Computed values

With DFT-PBEsol, we obtain for tetragonal BaPbSn2O6 (P4/mmm, tetragonal) an isotropic shear modulus μ (Hill approximation) of 90.33 GPa, a Hill-averaged Young's modulus of 227.4 GPa, a C11 of 285.4 GPa, a C12 of 94.52 GPa and a C13 of 91.03 GPa.

With DFT-PBEsol, we obtain for rhombohedral Li7TaO6 (R3, rhombohedral) a ΔEf of -2.27 eV atom⁻¹.

With PBEsol+D3, we obtain for orthorhombic boron thiophosphate (I222, orthorhombic) a lowest optical phonon frequency at Γ (imaginary shown as negative) of 96.14 1/cm.

Calculations on an isolated sheet of WMoSe4 (uniaxially strained in-plane by +3.6%, normal to a shortest lattice vector, remaining dimensions unchanged) with DFT-HSE06 yield an electron affinity of 3.80 eV.